## AbbA BccB-stacked parallel GaSe bilayer, under a vertical pressure of 4 GPa, sites lettered from the bottom, anions in capitals
rev-vdW-DF2 with spin-orbit coupling results
remark: not checked against measurements
mean electrostatic potential at the upper layer's atoms minus the lower's: -52.9 mV

## a bilayer of α-In2Se3-type In2S3 (fourfold side down) on α-In2Se3-type In2S3 (fourfold side up) in AcBbA BcCaB stacking, under a vertical pressure of 8 GPa, sites lettered from the bottom, anions in capitals
rev-vdW-DF2 with spin-orbit coupling results
remark: not checked against measurements; a layer's own planes slip at some shifts, so it may keep its form only by symmetry
mean electrostatic potential at the upper layer's atoms minus the lower's: 54.4 mV